DFT results

Compound  Space group  Case  Functional  Remark  Energy of defect formation with the Fermi level at the gap centre [eV]  Preferred defect charge q with the electron chemical potential at mid-gap [e]
hexagonal La2O3  #164  N-on-O substitution, on the 1a site with 6 La + 6 O neighbours at a mean 2.94 Å, with the pure elements as reservoirs  rev-vdW-DF2 with HSE06 band edges  not checked against measurements  4.68  -1